When N in place of Si at the interface of Al(001) on Si(001) (1.69×10¹⁴ per cm²) is calculated with r2SCAN meta-GGA (remark: another sort of site lies lower; the contact is strongly strained; a lone dopant may differ; an idealized interface; this method failed its lab check), the energy of segregation from the silicon interior to the interface is -2.40 eV. When Sc_Al or Sc_Ga at the AlN/GaN(0001) interface (0.71×10¹⁴ per cm²) is calculated with r2SCAN meta-GGA, the interfacial segregation energy relative to bulk GaN is -0.21 eV, the interfacial segregation energy relative to bulk AlN is 0.03 eV and the shift of the VBO and CBO (AlN − GaN) is 0.01 eV. When (10-11)-oriented Ti5Si3 contact on (001)-oriented silicon, with tin substituted for silicon at the interface (1.69×10¹⁴ per cm²) is calculated with r2SCAN meta-GGA (remark: another sort of site lies lower; the contact is strongly strained; an idealized interface; this method failed its lab check), the energy of segregation from the silicon interior to the interface is -0.42 eV, the interfacial segregation energy relative to bulk Ti5Si3 is -1.38 eV and the transfer energy from bulk Si to bulk Ti5Si3 is 0.97 eV. We ran r2SCAN meta-GGA on Cl_i at the Si0.5Ge0.5/Si(111) heterointerface (1.95×10¹⁴ per cm²) (remark: the alloy is an ordered stand-in) and found that its energy of segregation from the silicon interior to the interface is -0.23 eV, its interfacial segregation energy relative to bulk Si0.5Ge0.5 is 0.03 eV and its transfer energy from bulk Si to bulk Si0.5Ge0.5 is -0.26 eV. We ran HSE06 hybrid DFT on tin replacing silicon at the interface between TiN(001) and Si(001) (1.35×10¹⁴ per cm²) (remark: an idealized interface; the same calculation in r2SCAN failed its lab check) and found that its energy of segregation from the silicon interior to the interface is -0.45 eV. When (110)-oriented MoSi2 contact on (111)-oriented silicon, with aluminum substituted for silicon at the interface (1.95×10¹⁴ per cm²) is calculated with HSE06 hybrid DFT (remark: the contact is strongly strained; an idealized interface; the same calculation in r2SCAN failed its lab check), the energy of segregation from the silicon interior to the interface is -1.29 eV, the interfacial segregation energy relative to bulk MoSi2 is -0.25 eV and the transfer energy from bulk Si to bulk MoSi2 is -1.05 eV. We ran HSE06 hybrid DFT on Mg in place of Ga at the interface of InAs on GaSb(001) (1.33×10¹⁴ per cm²) and found that its interfacial segregation energy relative to bulk GaSb is -0.05 eV. We ran r2SCAN meta-GGA on the Sb-on-N substitutional defect at the interface of AlN on (0001)-oriented GaN (0.71×10¹⁴ per cm²) and found that its interfacial segregation energy relative to bulk GaN is 0.00 eV, its interfacial segregation energy relative to bulk AlN is -1.81 eV and its shift of the VBO and CBO (AlN − GaN) is -0.07 eV. We ran r2SCAN meta-GGA on Si0.5Ge0.5 on Ge(001) with a substitutional Ga impurity (Ge or Si site) at the interface (1.55×10¹⁴ per cm²) (remark: the alloy is an ordered stand-in) and found that its energy of segregation from the germanium interior to the interface is 0.03 eV, its interfacial segregation energy relative to bulk Si0.5Ge0.5 is -0.19 eV and its transfer energy from bulk Ge to bulk Si0.5Ge0.5 is 0.22 eV. When Se_Ge or Se_Si at the SiO2/Si0.5Ge0.5(001) interface (0.81×10¹⁴ per cm²) is calculated with r2SCAN meta-GGA (remark: another sort of site lies lower; the reference site may not be converged; an idealized interface; this method failed its lab check), the interfacial segregation energy relative to bulk Si0.5Ge0.5 is 0.10 eV. When TiN contact, (111) face, on the (0001) face of 4H-SiC, with arsenic on silicon sites at the interface (0.76×10¹⁴ per cm²) is calculated with r2SCAN meta-GGA (remark: the reference site may not be converged; an idealized interface; this method failed its lab check on Si and Ge), the impurity segregation energy at the interface with respect to the 4H-SiC bulk is -0.46 eV. When substitutional Ga on Ge or Si sites at the Si0.5Ge0.5/Si(001) interface (1.69×10¹⁴ per cm²) is calculated with r2SCAN meta-GGA (remark: the alloy is an ordered stand-in), the energy of segregation from the silicon interior to the interface is -0.28 eV, the interfacial segregation energy relative to bulk Si0.5Ge0.5 is 0.06 eV and the transfer energy from bulk Si to bulk Si0.5Ge0.5 is -0.34 eV.